DFT results

[HSE06 + spin-orbit coupling] junction between germanium and Ge0.96875Si0.03125 (substrate: Si0.3125Ge0.6875(001)): conduction band offset ΔEc (positive if lower in Ge) = 0.00343 eV, valence band offset ΔEv (positive if lower in Ge0.96875Si0.03125) = 0.0309 eV, calculated bandgap of Ge = 0.699 eV, calculated bandgap of Ge0.96875Si0.03125 = 0.734 eV
[HSE06 + spin-orbit coupling] In0.4375Al0.5625As0.4375Sb0.5625/GaSb on GaSb(001): conduction band offset ΔEc (positive if lower in In0.4375Al0.5625As0.4375Sb0.5625) = -0.0357 eV, valence band offset ΔEv (positive if lower in GaSb) = -0.483 eV, calculated bandgap of In0.4375Al0.5625As0.4375Sb0.5625 = 1.11 eV, calculated bandgap of GaSb = 0.589 eV
[a dielectric-dependent hybrid + spin-orbit coupling] junction between barium zirconate and barium stannate (substrate: BaSnO3(001)) (remark: this method failed a lab check: barrier for electrons): conduction band offset ΔEc (positive if lower in BaZrO3) = -2.34 eV
[a dielectric-dependent hybrid + spin-orbit coupling] β-AlIn0.5Ga0.5O3/β-Al0.25Ga1.75O3 on β-In0.25Ga1.75O3(010): conduction band offset ΔEc (positive if lower in β-AlIn0.5Ga0.5O3) = 0.0831 eV, calculated bandgap of β-AlIn0.5Ga0.5O3 = 5.09 eV, calculated bandgap of β-Al0.25Ga1.75O3 = 5.05 eV
[a dielectric-dependent hybrid + spin-orbit coupling] junction between BaGe0.5Sn0.5O3 and lanthanum scandate (substrate: BaGe0.5Sn0.5O3(001)) (remark: this method failed a lab check: barrier for electrons): conduction band offset ΔEc (positive if lower in BaGe0.5Sn0.5O3) = 4.44 eV
[HSE06 + spin-orbit coupling] junction between Zn0.875Cd0.125O and Zn0.8125Mg0.1875O (substrate: GaN(0001)): conduction band offset ΔEc (positive if lower in Zn0.875Cd0.125O) = 0.575 eV, calculated bandgap of Zn0.875Cd0.125O = 2.10 eV, calculated bandgap of Zn0.8125Mg0.1875O = 2.84 eV
[HSE06 + spin-orbit coupling] junction between Si0.25Ge0.6875Sn0.0625 and silicon (substrate: Si(001)): conduction band offset ΔEc (positive if lower in Si0.25Ge0.6875Sn0.0625) = -0.223 eV, valence band offset ΔEv (positive if lower in Si) = 0.955 eV, calculated bandgap of Si0.25Ge0.6875Sn0.0625 = 0.390 eV, calculated bandgap of Si = 1.12 eV
[HSE06 + spin-orbit coupling] junction between magnesium sulfide and MgS0.75Se0.0625Te0.1875 (substrate: Zn0.9375Cd0.0625Se(001)): conduction band offset ΔEc (positive if lower in MgS) = -0.0444 eV, valence band offset ΔEv (positive if lower in MgS0.75Se0.0625Te0.1875) = -1.22 eV, calculated bandgap of MgS = 4.50 eV, calculated bandgap of MgS0.75Se0.0625Te0.1875 = 3.24 eV
[HSE06 + spin-orbit coupling] junction between Ga0.8125Al0.1875N and In0.125Al0.8125Ga0.0625N (substrate: GaN(10−10)): conduction band offset ΔEc (positive if lower in Ga0.8125Al0.1875N) = 0.268 eV, calculated bandgap of Ga0.8125Al0.1875N = 3.50 eV, calculated bandgap of In0.125Al0.8125Ga0.0625N = 4.07 eV
[HSE06 + spin-orbit coupling] junction between InP0.875As0.125 and indium phosphide (substrate: GaP0.25Sb0.75(110)): conduction band offset ΔEc (positive if lower in InP0.875As0.125) = 0.0358 eV, valence band offset ΔEv (positive if lower in InP) = 0.0556 eV, calculated bandgap of InP0.875As0.125 = 1.16 eV, calculated bandgap of InP = 1.25 eV
[HSE06 + spin-orbit coupling] Al0.6875Ga0.3125Sb/GaSb on InAs(001): conduction band offset ΔEc (positive if lower in Al0.6875Ga0.3125Sb) = -0.386 eV, valence band offset ΔEv (positive if lower in GaSb) = -0.302 eV, calculated bandgap of Al0.6875Ga0.3125Sb = 1.30 eV, calculated bandgap of GaSb = 0.610 eV
[a dielectric-dependent hybrid + spin-orbit coupling] junction between YLu0.75Al0.25O3 and strontium titanate (substrate: YLu0.75Al0.25O3(001)) (remark: this method failed a lab check: barrier for electrons): conduction band offset ΔEc (positive if lower in YLu0.75Al0.25O3) = -2.89 eV
[HSE06 + spin-orbit coupling] junction between Al0.75Ga0.25As0.5P0.5 and AlP0.6875As0.3125 (substrate: GaAs0.5P0.5(001)): conduction band offset ΔEc (positive if lower in Al0.75Ga0.25As0.5P0.5) = -0.206 eV, valence band offset ΔEv (positive if lower in AlP0.6875As0.3125) = 0.240 eV, calculated bandgap of Al0.75Ga0.25As0.5P0.5 = 2.04 eV, calculated bandgap of AlP0.6875As0.3125 = 2.07 eV
[HSE06 + spin-orbit coupling] junction between GaP0.0625As0.9375 and AlP0.125As0.875 (substrate: GaAs(001)): conduction band offset ΔEc (positive if lower in GaP0.0625As0.9375) = 0.00327 eV, valence band offset ΔEv (positive if lower in AlP0.125As0.875) = 0.616 eV, calculated bandgap of GaP0.0625As0.9375 = 1.35 eV, calculated bandgap of AlP0.125As0.875 = 1.97 eV
[HSE06 + spin-orbit coupling] junction between aluminum nitride and Ga0.6875Al0.3125N (substrate: Al0.6875Ga0.3125N(0001)): conduction band offset ΔEc (positive if lower in AlN) = -1.03 eV, calculated bandgap of AlN = 5.46 eV, calculated bandgap of Ga0.6875Al0.3125N = 3.93 eV
[HSE06 + spin-orbit coupling] junction between gallium arsenide and Al0.4375Ga0.5625As0.6875P0.3125 (substrate: GaAs(001)): conduction band offset ΔEc (positive if lower in GaAs) = 0.241 eV, valence band offset ΔEv (positive if lower in Al0.4375Ga0.5625As0.6875P0.3125) = 0.338 eV, calculated bandgap of GaAs = 1.30 eV, calculated bandgap of Al0.4375Ga0.5625As0.6875P0.3125 = 1.88 eV
[HSE06 + spin-orbit coupling] junction between Cd0.8125Zn0.1875Se and Hg0.1875Cd0.5Mg0.3125Se (substrate: Zn0.125Cd0.875Se(001)): conduction band offset ΔEc (positive if lower in Cd0.8125Zn0.1875Se) = 0.0158 eV, valence band offset ΔEv (positive if lower in Hg0.1875Cd0.5Mg0.3125Se) = 0.0993 eV, calculated bandgap of Cd0.8125Zn0.1875Se = 1.48 eV, calculated bandgap of Hg0.1875Cd0.5Mg0.3125Se = 1.59 eV
[a dielectric-dependent hybrid + spin-orbit coupling] junction between barium stannate and BaTi0.5Hf0.5O3 (substrate: BaTi0.5Hf0.5O3(001)) (remark: this method failed a lab check: barrier for electrons): conduction band offset ΔEc (positive if lower in BaSnO3) = 1.41 eV
[HSE06 + spin-orbit coupling] junction between magnesium sulfide and Mg0.75Cd0.25S (substrate: GaAs(001)): conduction band offset ΔEc (positive if lower in MgS) = -0.510 eV, valence band offset ΔEv (positive if lower in Mg0.75Cd0.25S) = -0.319 eV, calculated bandgap of MgS = 4.53 eV, calculated bandgap of Mg0.75Cd0.25S = 3.71 eV
[HSE06 + spin-orbit coupling] junction between Sn0.03125Si0.96875 and silicon (substrate: Si(001)): conduction band offset ΔEc (positive if lower in Sn0.03125Si0.96875) = 0.0110 eV, valence band offset ΔEv (positive if lower in Si) = 0.141 eV, calculated bandgap of Sn0.03125Si0.96875 = 0.971 eV, calculated bandgap of Si = 1.12 eV
[HSE06 + spin-orbit coupling] junction between Ga0.0625In0.9375As and InP0.5As0.5 (substrate: AlP0.25Sb0.75(001)): conduction band offset ΔEc (positive if lower in Ga0.0625In0.9375As) = 0.235 eV, valence band offset ΔEv (positive if lower in InP0.5As0.5) = 0.244 eV, calculated bandgap of Ga0.0625In0.9375As = 0.331 eV, calculated bandgap of InP0.5As0.5 = 0.810 eV
[a dielectric-dependent hybrid + spin-orbit coupling] junction between strontium titanate and calcium titanate (substrate: NaNbO3(001)) (remark: this method failed a lab check: barrier for electrons): conduction band offset ΔEc (positive if lower in SrTiO3) = 0.193 eV
[HSE06 + spin-orbit coupling] Ge/Cd0.625Mg0.375S on Ge(110) (remark: this method failed a lab check: barrier for electrons): conduction band offset ΔEc (positive if lower in Ge) = -0.165 eV
[HSE06 + spin-orbit coupling] In0.8125Ga0.1875As0.8125Sb0.1875/In0.6875Al0.3125As on In0.8125Al0.1875As(001): conduction band offset ΔEc (positive if lower in In0.8125Ga0.1875As0.8125Sb0.1875) = 0.354 eV, valence band offset ΔEv (positive if lower in In0.6875Al0.3125As) = 0.349 eV, calculated bandgap of In0.8125Ga0.1875As0.8125Sb0.1875 = 0.192 eV, calculated bandgap of In0.6875Al0.3125As = 0.894 eV
[HSE06 + spin-orbit coupling] junction between Zn0.4375Mg0.5625S0.8125Se0.1875 and Mg0.5625Zn0.4375S (substrate: Mg0.5625Zn0.4375S(001)): conduction band offset ΔEc (positive if lower in Zn0.4375Mg0.5625S0.8125Se0.1875) = 0.0764 eV, valence band offset ΔEv (positive if lower in Mg0.5625Zn0.4375S) = 0.226 eV, calculated bandgap of Zn0.4375Mg0.5625S0.8125Se0.1875 = 3.63 eV, calculated bandgap of Mg0.5625Zn0.4375S = 3.94 eV
[a dielectric-dependent hybrid + spin-orbit coupling] junction between β-Ga1.75Al0.25O3 and β-AlGaO3 (substrate: β-AlGaO3(−201)): conduction band offset ΔEc (positive if lower in β-Ga1.75Al0.25O3) = 0.676 eV, calculated bandgap of β-Ga1.75Al0.25O3 = 5.46 eV, calculated bandgap of β-AlGaO3 = 6.33 eV
[HSE06 + spin-orbit coupling] junction between GaSb0.75P0.25 and In0.875Al0.125P0.8125Sb0.1875 (substrate: InP(001)): conduction band offset ΔEc (positive if lower in GaSb0.75P0.25) = -0.386 eV, valence band offset ΔEv (positive if lower in In0.875Al0.125P0.8125Sb0.1875) = 0.642 eV, calculated bandgap of GaSb0.75P0.25 = 0.858 eV, calculated bandgap of In0.875Al0.125P0.8125Sb0.1875 = 1.11 eV
[HSE06 + spin-orbit coupling] junction between silicon and Sn0.09375Si0.90625 (substrate: Si(001)): conduction band offset ΔEc (positive if lower in Si) = -0.0290 eV, valence band offset ΔEv (positive if lower in Sn0.09375Si0.90625) = -0.401 eV, calculated bandgap of Si = 1.12 eV, calculated bandgap of Sn0.09375Si0.90625 = 0.693 eV
[HSE06 + spin-orbit coupling] junction between Ga0.625In0.375As and Ga0.375In0.625P (substrate: GaAs(001)): conduction band offset ΔEc (positive if lower in Ga0.625In0.375As) = 0.364 eV, valence band offset ΔEv (positive if lower in Ga0.375In0.625P) = 0.558 eV, calculated bandgap of Ga0.625In0.375As = 0.823 eV, calculated bandgap of Ga0.375In0.625P = 1.75 eV
[HSE06 + spin-orbit coupling] junction between In0.1875Ga0.8125As0.8125Sb0.1875 and Ga0.6875Al0.3125As (substrate: GaAs(001)): conduction band offset ΔEc (positive if lower in In0.1875Ga0.8125As0.8125Sb0.1875) = 0.376 eV, valence band offset ΔEv (positive if lower in Ga0.6875Al0.3125As) = 0.533 eV, calculated bandgap of In0.1875Ga0.8125As0.8125Sb0.1875 = 0.810 eV, calculated bandgap of Ga0.6875Al0.3125As = 1.72 eV
[HSE06 + spin-orbit coupling] junction between gallium arsenide and In0.25Al0.3125Ga0.4375As0.375P0.625 (substrate: GaAs(001)): conduction band offset ΔEc (positive if lower in GaAs) = 0.288 eV, valence band offset ΔEv (positive if lower in In0.25Al0.3125Ga0.4375As0.375P0.625) = 0.409 eV, calculated bandgap of GaAs = 1.30 eV, calculated bandgap of In0.25Al0.3125Ga0.4375As0.375P0.625 = 2.00 eV
[HSE06 + spin-orbit coupling] junction between In0.1875Al0.125Ga0.6875As and Al0.875Ga0.125As0.8125Sb0.1875 (substrate: GaAs(001)): conduction band offset ΔEc (positive if lower in In0.1875Al0.125Ga0.6875As) = 0.124 eV, valence band offset ΔEv (positive if lower in Al0.875Ga0.125As0.8125Sb0.1875) = 0.157 eV, calculated bandgap of In0.1875Al0.125Ga0.6875As = 1.23 eV, calculated bandgap of Al0.875Ga0.125As0.8125Sb0.1875 = 1.51 eV